DFT results

formula, symmetry, case, functional, result
wurtzite indium antimonide, #186, strained +0.75% in shear between [1-100] and [11-20], LDA, average nearest-neighbor distance ⟨dNN⟩ 2.786 Å; shortest bond length from In to its first coordination sphere 2.786 Å; first-shell In bond distance (max.) 2.796 Å
TiSr2GeO6, #87, in the unit cell of Sr2TiPbO6, PBEsol, average nearest-neighbor distance ⟨dNN⟩ 2.164 Å; mean Ge-site bond distance (CN = 6) 1.997 Å